Computed values

r2SCAN+rVV10 run on single chromium adatom at the B-type step edge, with its triangular microfacet, on aluminum (111) (remark: the adatom is metastable, as it's lower once it enters or rearranges the surface) finished: closest Al contact distance at the base of the step = 2.60 Å, size of the Hirshfeld local spin moment at the step foot = 4.23 μB